Calculated properties

Compound, Space group, Case, Theory, Remark, Result
"bare Ge(100), with buckled dimers (p(2×2))", -, "etch step (*Ge)2(*GeI)GeI → the surface without it + GeI2(g) (GeI2 leaving, with its neighbour's I; once the site has reacted with 1 I2), 1.28 nm² cell", r²SCAN+rVV10, for the first to leave a perfect terrace; its electronic state is in doubt, ΔE_ZPE for the reaction to the separated products -0.07 eV
cubic In2O3, -, "Hg incorporated on the In sublattice (Hg(In)), on the In site with 6 O neighbours at a mean 2.19 Å, net spin 0 μB at charge +1 and 1 μB at charge 0", DD-r²SCAN, -, (+1/0) defect level above the top of the valence band 1.23 eV; (+1/0) defect level below the bottom of the conduction band 2.29 eV
first transition state in the aqueous oxidation of the Si-Ge bond of Si(GeH3)(SiH3)(OH)-GeH3 (a cluster model of SiGe) by peracetic acid, -, "3 further explicit waters, etchant at 1 mol/L, multistep oxidation; at this point: Si-O forms and 2 H transfers", B3LYP-D4/C-PCM, -, Si–Ge_LG distance (LG: leaving group) 2.407 Å; imaginary frequency magnitude 78 cm^-1; Si-O distance (forming bond) 2.194 Å; angle between the forming bond and the leaving-group bond 80 degrees
tetragonal SrTiO3, I4/mcm, "Mn on Ti's site, charge 0, spin 3/2, about C1 symmetry, nucleus: Ti with 6 O at 1.87 to 2.04 Å, 3.87 Å from the atom with the most spin, mean of 3 alike", HSE, hardly checked against measurements for such a metal; some of the distortion may be the host's own; its structure isn't quite that of the measured centre, "A_iso(⁴⁷Ti) 0.91 MHz; axial component of the ⁴⁷Ti hyperfine tensor, (A∥ − a_iso)/2 0.05 MHz"
Au, Fm-3m, "free-standing (111) slab, 0.71 nm thick,, 3 atomic layers, with 6.8 Cl atoms/nm² adsorbed in an ordered layer on the top face", r²SCAN, not checked against measurements; the adsorbed atoms are so close that they probably repel and overlap, "adsorption energy per Cl atom relative to ½ Cl2 (negative = bound, no ZPE) -0.65 eV"
Co-on-Al substitutional defect at a CsCl-type NiAl Σ5 (210)[001] symmetric tilt CSL boundary, -, 1.36 solute atoms per nm², LDA + Landauer transport, the same calculation in r2SCAN missed its lab check on pure metals' clean boundaries; what a magnetic solute adds depends strongly on the functional; the functionals differ on the solute's moment; may not be converged, spin-up channel area-specific resistance 1.67 fΩ m²; specific resistance for spin-down electrons 1.82 fΩ m²
"reaction Si(OH)3-OHf(OH)3 + H3PO4 (aqueous Si–O cleavage, Hf silicate cluster model)", -, "3 further explicit waters, etchant at 1 mol/L, associative path", ωB97M-V/C-PCM//B3LYP-D4, "this method missed its lab check; in ωB97M-V/SMD it lies below a neighboring minimum, so is no barrier from that side; includes the metal's uptake of water; the metal may hold too few waters; forms with a further bridge, which can be much lower, were left out", "relative Gibbs energy of the third transition state (hydrogen transfer, 25 °C, separated reactants = 0) -25.8 kJ mol⁻¹"
SiH2CH3* fragmentation step giving CH3* + SiH2* on an Pt(111) slab, -, -, rev-vdW-DF2, not checked against measurements, "reaction energy relative to isolated adsorbed species, without coadsorbate interactions -0.53 eV"
ordered In0.25Al0.75P, P-43m, "interstitial Au atom (Au(i)), an ordered alloy", HSE, "a lower state may be missing; spin-orbit coupling matters here, and is left out; less sure for a partly filled d or f shell; the host's gap may be too narrow; this method missed its lab check", (+1/0) defect level above the top of the valence band 1.79 eV; (+1/0) defect level below the bottom of the conduction band 0.61 eV; (0/-1) defect level above the top of the valence band 2.10 eV; (0/-1) defect level below the bottom of the conduction band 0.31 eV
Sn_Zn defect near the interface between amorphous Al2O3 and the amorphous InGaZn4O7 beneath it, -, "0.3 Å into the amorphous Al2O3 from interface 2, at a site bonded to 3 O", TASK, one site in one model; shallow levels aren't counted, equilibrium charge state for EF = E_VBM of a-InGaZn4O7 2 e; stable charge state at the CBM of amorphous InGaZn4O7 0.00 e
"Si0.5Ge0.5(100) with OH and H coadsorbed at the Si and Ge sites, respectively, of every dimer, on alternate sides of the row", -, "C atom (in C6H18N3Ti; bonded to 3 H and N; one of 6 alike) of the adsorbed product of the step O-H* + Ti(NMe2)4 → O-Ti(NMe2)3* + HNMe2, coverage 0.82 per nm²", PBEsol ΔSCF on r²SCAN+rVV10 geometries, not checked against measurements; one random arrangement of the alloy; the product may have lower forms, "ΔBE(C 1s) referenced to C with 3 H neighbors and one N neighbor in gaseous Ti(NMe2)4, 8-atom average -0.74 eV"
gaseous NbO(OH)(OiPr)2, -, name: hydroxodiisopropoxooxoniobium, binary-encounter-Bethe (BEB) theory on Hartree-Fock orbitals with an ωB97M-V threshold, not checked against measurements, electron-impact total ionization cross section (TICS) at 12 eV 0.183 Å²; electron-impact total ionization cross section (TICS) at 15 eV 1.47 Å²; electron-impact total ionization cross section (TICS) at 20 eV 6.36 Å²; electron-impact total ionization cross section (TICS) at 30 eV 14.4 Å²; electron-impact total ionization cross section (TICS) at 50 eV 21.9 Å²; electron-impact total ionization cross section (TICS) at 70 eV 24.3 Å²
gaseous Fe(allyl), -, name: (allyl)iron, G0W0@ωB97X-D3(BJ)//ωB97X-D3(BJ), not checked against measurements; a ground state's spin is unsure, "EB of occupied level 13 (numbered from the HOMO, degenerate levels grouped) 13.6 eV; EB of occupied level 14 (numbered from the HOMO, degenerate levels grouped) 13.6 eV; EB of occupied level 15 (numbered from the HOMO, degenerate levels grouped) 13.8 eV; EB of occupied level 16 (numbered from the HOMO, degenerate levels grouped) 14.9 eV; EB of occupied level 17 (numbered from the HOMO, degenerate levels grouped) 15.0 eV; EB of occupied level 18 (numbered from the HOMO, degenerate levels grouped) 16.5 eV"
"InMe3 adsorbed on bare tetragonal W2N(001), of the β-Mo2N type", -, "coverage 0.68 per nm², reacted: split into InCH3 (on W) and 2 × CH3 (on W), 2 In-C bonds opened", r²SCAN+rVV10, "the surface is metastable, as it has a lower form", net atomic (Bader) charge on the original adsorbate atoms -0.95 e; ΔΦ_ads 0.23 eV
GaN(0001) carrying 3 Cl per 4 outermost Ga, -, "recoil ejection of Cl from the surface, kick along the outward normal to the Cl atom, which has 1 Cl-Ga bond to the surface and is outermost, 1.05 nm² cell at 0 K", PBEsol on r²SCAN geometries, not checked against measurements, ΔE for removal of neutral Cl to infinity (all atoms frozen) 4.36 eV
Si(001)-(2×1) slab with the remaining surface sites passivated by hydrogen, -, "band of the antisymmetric Ge-H stretch of GeH2 bonded to two Ge (one mode per cell) at the reacting site after the step Ge2H6(g) → Ge2H5* + H* (at the two atoms of one dimer (bare Si and bare Ge)), 2.4 nm² cell", r²SCAN+rVV10, the product may have lower forms, average bond length for the stretching mode 1.533 Å; longitudinal Cartesian force constant between the bonded atoms 15.6 eV/Å²
α-cristobalite SiO2(101) slab with single (Q3) silanols at a coverage of 4.9 nm⁻², -, "C atom (in a molecule with no bond to the surface; bonded to N and 3 C; one of 2 alike) of intact adsorbed W(NtBu)2(NMe2)2, coverage 0.61 per nm²", r²SCAN ΔSCF on r²SCAN+rVV10 geometries, not checked against measurements, core-level C 1s binding-energy shift (relative to C bonded to N and 3 C in gaseous W(NtBu)2(NMe2)2) 0.29 eV; initial-state part of the C 1s shift (relative to C bonded to N and 3 C in gaseous W(NtBu)2(NMe2)2) 0.82 eV; final-state (screening) part of the C 1s shift (relative to C bonded to N and 3 C in gaseous W(NtBu)2(NMe2)2) -0.53 eV
"layered hexagonal GaN alloyed with Be and Si (16.7% and 16.7% of the cation sublattice, respectively), flat layers imposed", -, "stress-free, one quasi-random Ga32Be8Si8N48 cell", r²SCAN+rVV10, the same calculation in HSE06 missed its lab check, theoretical energy gap (counting any defect levels) 2.12 eV
nonpolar orthorhombic Pbcn polymorph of Hf0.75Zr0.25O2 at an Mg cation fraction of 3.12% and a compensating O-vacancy site fraction of 1.56%, -, "stress-free, one quasi-random Hf23Zr8MgO63 cell", r²SCAN+rVV10, -, effective coordination number of O 2.9; average bond length lav of O 2.081 Å
ordered Hf0.5Zr0.5O2, Pc, "Y–vacancy complex (Y(Hf)–Vac(O)), polar orthorhombic phase, Hf and Zr in alternate (001) planes, charge 0, spin 1/2, on the O site with 2 Hf and 1 Zr at a mean 2.11 Å, about C1 symmetry, nucleus: Zr with 7 O at 2.04 to 2.28 Å, 3.54 Å from the atom with the most spin", HSE, the isotropic part is numerically unsure by about 3 MHz; the isotropic part lacks core polarization, ⁹¹Zr hyperfine interaction tensor eigenvalue closest to zero -11.8 MHz; A(⁹¹Zr) principal value (middle in magnitude) -12.6 MHz; zirconium-91 principal hyperfine coupling (largest in magnitude) -14.1 MHz
a-InGaZnO (In:Ga:Zn = 2:1:2), -, "O atom (bonded to 2 In and 2 Zn; 3.14 Å from the defect) at interstitial H (charge -1; as H on metal; nearest metals Zn at 1.7 Å, Zn at 1.7 Å, In at 3.2 Å, In at 3.2 Å and Zn at 3.5 Å)", r²SCAN, "not checked against measurements; a learned potential made the glass; usually not the lowest form at this charge; without the cell's charged background, about 0.2 eV higher per unit of positive charge; with the core hole its sign may differ", O 1s XPS binding energy shift (initial-state approximation) referenced to the mean of all O sites in the defect-free film -0.02 eV; initial-state ΔBE(O 1s) vs. the same atom without the defect 0.36 eV
clean α-Al2O3(1-102) surface, -, "ordered monolayer of the thiol C12H26S (R-SH → RS* + H*, R = dodecyl, H* on a surface anion), 2.74 molecules per nm², 2 per cell", BEEF-vdW on rev-vdW-DF2 geometries, this kind of calculation missed its lab check; such changes were mostly too negative, "ΔWF upon coating (vacuum-level offset, band bending not included) 0.24 eV"
amorphous ternary oxide containing indium and gallium in a mole ratio of 1 to 2, -, "O atom (neighbours Ga at 1.91 Å (which has 4 O), Ga at 1.95 Å (4 O), In at 2.15 Å (5 O); 1.7 Å from the defect) at an O vacancy (charge +2; the missing O was bonded to 1 In and 2 Ga; nearest metals Ga at 1.8 Å, In at 2.1 Å, Ga at 2.6 Å, Ga at 3.2 Å and In at 3.3 Å)", r²SCAN with half a core hole, such values missed their lab check; a learned potential made the glass; includes a lasting rearrangement of the glass, "O K-edge absorption onset shift relative to the same atom without the defect 0.00 eV; ΔE_centroid (O K-edge XAS, relative to the same atom without the defect) 0.18 eV"
one F atom replacing one O atom in amorphous In-Ga-Zn oxide (In:Ga:Zn atomic ratio 3:1:1), -, "at an O site originally bonded to Zn at 2.07 Å, In at 2.12 Å, In at 2.16 Å, In at 2.22 Å", HISS, a learned potential made the glass; not checked against measurements; one site in one model, "Fermi level, counted upwards from the conduction band minimum, at which the ion takes two electrons and parts into a neutral O vacancy and a distant ion (charge +1) 0.46 eV"
amorphous ternary oxide containing indium and gallium in a mole ratio of 1 to 5, -, "Ga atom (bonded to 5 O; to 4 O without the defect; 3.80 Å from the defect) at an O vacancy holding one H (charge +1; as H on metal; the missing O was bonded to 3 Ga; nearest metals Ga at 1.8 Å, Ga at 2.0 Å, Ga at 2.1 Å, Ga at 3.1 Å and Ga at 3.6 Å)", r²SCAN, such values missed their lab check; a learned potential made the glass, ⁷¹Ga C_Q -19.7 MHz; ηQ 0.52
ordered Ga0.75Al0.25P, P-43m, "Pd incorporated on the Ga sublattice (Pd(Ga)), an ordered alloy, with the pure elements as reservoirs", HSE, a hybrid suits this metal reservoir poorly; not checked against measurements, formation energy ΔEf with the Fermi level at the center of the bandgap 2.09 eV; defect charge state q (EF at midgap) -1 e; formation energy at the VBM for charge state +1 1.87 eV; formation energy at the VBM for charge state 0 2.24 eV; formation energy at the VBM for charge state -1 3.23 eV; formation energy at the VBM for charge state -2 4.61 eV
the gas-phase insertion SiF4 + GeH2 → GeH2FSiF3, -, -, ωB97X-D3(BJ), -, Hirshfeld partial charge on Si in the reaction product 0.51 e; Hirshfeld partial charge on Ge in the reaction product 0.36 e
amorphous hydrogenated silicon with 10 at.% hydrogen content (simulated as H12Si108), -, "reaction Si-Si + H2S → Si-SH + H-Si of one molecule with one Si-Si bond, at one 2.45 Å bond picked for a low product, with the attacked Si bonded to 1 H and 3 Si, and the leaving Si to 4 Si at angles of 109°, 119° and 122° to the bond", r²SCAN+rVV10, not checked against measurements; a learned potential made the glass; some cells of the glass have a lower form, relative energy ΔE of the reactant complex (free gas + empty glass = 0) -0.47 eV
carbon at an interstitial site near the interface of nitrided SiO2 with the polar basal faces of 4H-SiC, -, "5.6 Å into the amorphous SiO2 from interface 2, the C face, (000-1), of 4H-SiC against nitrided SiO2, bonded to 2 O + 1 Si at charge +2, bonded to 1 O + 2 Si at charge -2", r²SCAN, one site in one model; includes a wider rearrangement of the stack; not converged with the cell's size; the same calculation in HSE06 missed its lab check, "trap energy ET − EV for the +2/0 transition, with EV of 4H-SiC 0.48 eV"
o-HfO2, Pca21, "Sc–Ta complex (Sc(Hf)–Ta(Hf)), charge +1, spin 1/2, about C1 symmetry, nucleus: Hf with 7 O at 2.01 to 2.24 Å, 2.24 Å from the atom with the most spin", DD-PBE0 on HSE06 geometries, the electron may be partly the host's own, ∫(ρ↑ − ρ↓) dV over the atom's Voronoi cell -0.012 electrons
NH3* → NH2* + H* on Mo(321) already carrying 7.2 × 10¹⁴ Cl adatoms/cm², -, 1.11 nm² cell, r²SCAN+rVV10//rev-vdW-DF2, not checked against measurements, "reaction energy relative to isolated adsorbed species, without coadsorbate interactions -0.83 eV"
baddeleyite (ZrO2), -, "As incorporated on the Zr sublattice (As(Zr)), net spin 0 μB at charge +1 and 1 μB at charge 0", HSE, "one charge is never the lowest (negative U); one vibration describes it poorly; such barriers missed their lab check, and real ones can be far lower", Marcus activation energy for electron capture by the defect in charge state +1 0.02 eV